Rh/Si(110) interface; r2SCAN; specific interfacial energy -4.01 J m⁻²
Pm-3m ThTe(111) deposited on R-3m NiCl2(0001); r²SCAN+rVV10 (remark: this method failed a lab check: work of separation); work of separation per unit area 1.59 J m⁻²
P2_12_12_1 BaSiO3(001) deposited on P2_1/c ZrO2(110); r²SCAN+rVV10; work of separation per unit area 1.26 J m⁻²; minimum interfacial distance 2.19 Å; interfacial dipole -1.68 eV
P41212 MgAs4(101) on I4/mmm Sr3Ti2O7(001); r²SCAN+rVV10; work of separation per unit area 0.626 J m⁻²; minimum interfacial distance 1.92 Å; interfacial dipole 2.47 eV
Im-3m Ra(100) on P21/c La2SiO5(100); r²SCAN+rVV10 with HSE06 band edges (remark: this method failed a lab check: a barrier's change between two metals on one substrate); barrier height ΦBn 1.26 eV; barrier height ΦBp 4.99 eV
P6/mmm HfB2(10-11) deposited on C2/m CuAl(11-2); r²SCAN+rVV10; work of separation per unit area 3.14 J m⁻²; minimum interfacial distance 2.04 Å; Φ(HfB2) − Φ(CuAl) -0.135 eV
Os/InAlP2(110) interface; r²SCAN with HSE06 band edges (remark: this method failed a lab check: a barrier's change between two contacts on one III–V crystal; this method failed a lab check: a barrier's change between two nitrides or other such compounds on Si or Ge); barrier height ΦBn 0.806 eV; barrier height ΦBp 1.43 eV
R-3m CdCl2(0001) deposited on Cm AlGa3N4(010) [wurtzite (11-20)]; r²SCAN+rVV10; work of separation per unit area 0.243 J m⁻²; minimum interfacial distance 2.98 Å; interfacial dipole -0.205 eV
R3m InSe(0001)/I-42d CdSiAs2(110) stack; r²SCAN+rVV10 with HSE06 band edges; valence band lineup (InSe measured from CdSiAs2) -0.356 eV; conduction band lineup (InSe measured from CdSiAs2) -0.686 eV
Fm-3m Ag(111) deposited on R-3m B6P(0001); r²SCAN+rVV10 (remark: this method failed a lab check: work of separation); work of separation per unit area 2.35 J m⁻²
I4/m Ba2CaWO6(112) deposited on F-43m CdTe(110); r²SCAN+rVV10; work of separation per unit area 0.675 J m⁻²; minimum interfacial distance 2.18 Å; interfacial dipole -0.757 eV
Y/GaSb(110) interface; r2SCAN; specific interfacial energy -2.79 J m⁻²